compound & system & functional & remark & electron affinity [eV] \\
\hline
Sc$_{2}$BiSbSe$_{4}$Te$_{2}$ & 2D sheet & GGA-PBEsol & doubtful & 3.33 \\
SnGeS2 & sheet, -1.5% uniaxial strain in its plane, at right angles to a shortest lattice vector & HSE06@PBE & - & 3.54 \\
Sn$_{2}$GeS$_{6}$ & 2D sheet, keeping the Sn$_{2}$GeSe$_{6}$ lattice & DFT-LDA & - & 5.76 \\
SnO2 & sheet & GGA-PBEsol & - & 5.62 \\
BSb & 2D sheet & r²SCAN & - & 4.22 \\
ordered Sn$_{0.5}$Ge$_{0.5}$Se & 2D sheet, +4.8% equibiaxial in-plane strain & HSE & doubtful & 3.69 \\
ordered SnS$_{1.5}$Se$_{0.5}$ & 2D sheet & DFT-LDA & doubtful & 5.82 \\
GaSe & sheet, +1.6% biaxial strain in its plane & LAK & - & 4.03 \\
Sb$_{2}$SeTe$_{2}$ & 2D sheet, +0.5% equibiaxial in-plane strain & GGA-PBE & - & 4.47 \\
InAlO$_{3}$ & 2D sheet, keeping the GaAlO$_{3}$ lattice & HSE & doubtful & 7.55 \\
ordered W$_{0.5}$Mo$_{0.5}$Se$_{2}$ & 2D sheet, +1.2% equibiaxial in-plane strain & GGA-PBE & - & 3.76 \\
YSbTe2Se & sheet & GGA-PBEsol & doubtful & 4.80 \\
InSbSeTe2 & sheet, on the lattice of BiSbSeTe2 & HSEsol & doubtful & 4.92 \\
NaSbSeTe & 2D sheet, +1.2% uniaxial strain along the shortest lattice vector & GGA-PBEsol & - & 4.36 \\
Sb$_{2}$S$_{3}$ & 2D sheet & GGA-PBE & - & 4.27 \\
Sc$_{2}$Se$_{2}$Te & 2D sheet, -1.5% equibiaxial in-plane strain & BLYP & doubtful & 4.69 \\